PdNiSi [Amm2] by DFT (PBEsol) → DOS near EF (about ±0.2 eV) 0.253 states/eV per atom